First-principles data

Cs3DyF6 (C2/m) by r2SCAN meta-GGA => effective mass of holes at 16° to the bc-plane normal 4.1 mₑ, valence-band hole effective mass at an angle of 16° to c 14 mₑ, m_h* along b 15 mₑ
C₁₄H₁₂CoN₄O₅ (C2/m, #12) by r²SCAN+rVV10 => m_h* along b 4.2 mₑ
ZnIrF₆ (P3̄1c, #163) by r2SCAN meta-GGA => m_h* (ab plane) 13 mₑ
TlAlP₂S₇ (C2, #5) by r2SCAN meta-GGA => valence-band hole effective mass at an angle of 2° to c 1.0 mₑ, m_h* along b 1.9 mₑ, effective mass of holes at 2° to the bc-plane normal 3.7 mₑ